Computed values

rVV10+U run on cubic perovskite SrFeO3 [Pm-3m] finished: cell volume per atom = 11.9 Å^3/atom
AM05 run on W3RuN4 [P3m1] finished: near-Fermi-level density of states (DOS, window half-width ≈ 0.2 eV) = 0.627 states/eV per atom
r2SCAN meta-GGA run on RuCuZn [P4/nmm, #129] finished: near-Fermi-level density of states (DOS, window half-width ≈ 0.2 eV) = 0.471 states/eV per atom
r2SCAN meta-GGA run on SrLaRu2Sn2 [P4mm, #99] finished: near-Fermi-level density of states (DOS, window half-width ≈ 0.2 eV) = 0.724 states/eV per atom, Drude plasma energy ħω_p averaged over directions = 2.147 eV, ωp (basal plane) = 2.231 eV, Drude plasma energy ħω_p along the c axis = 1.969 eV, ⟨ρλ⟩ (orientational average) = 26.09 10⁻¹⁶ Ω m², bulk resistivity × MFP, basal plane = 23.88 10⁻¹⁶ Ω m²
DFT (PBEsol) run on Ti2SnGeO8 [Cmmm, #65] finished: CBM effective mass = 0.59 mₑ
r²SCAN+D3(BJ) run on Mg2ZnI6 [C2/m, #12] finished: wavenumber of the lowest-lying optical phonon at the Brillouin zone centre (negative if imaginary) = 41.95 1/cm
DFT-LDA run on ZrNbCN [P4/mmm, #123] finished: near-Fermi-level density of states (DOS, window half-width ≈ 0.2 eV) = 0.352 states/eV per atom, Fermi-surface average of vF = 7.956 10⁵ m/s
PBEsol+SOC run on Sc4TiVPd6 [C2/m, #12] finished: near-Fermi-level density of states (DOS, window half-width ≈ 0.4 eV) = 0.932 states/eV per atom, maximum local spin moment = 2.304 μ_B, largest magnitude of the atomic orbital moment μL = 0.022 μ_B
DD-RSH-CAM run on Ba2SrSb2 [P-3m1, #164] finished: theoretical smallest valence-to-conduction band gap at the same k-point = 1.164 eV
PET-OMAD-S (machine-learned potential) run on Ir2AuZn3 [Cmmm] finished: wavenumber of the lowest-lying optical phonon at the Brillouin zone centre (negative if imaginary) = 65.67 1/cm
DFT (PBEsol) run on La2Cu4Zn3Hg [C222, #21] finished: formation energy = -0.21 eV/atom
PET-OMAD-S (machine-learned potential) run on ZnCd2Se3 [P3m1, #156], uniaxial [0001] strain of -3% (remark: without LO-TO splitting) finished: highest optical phonon frequency at Γ = 232 1/cm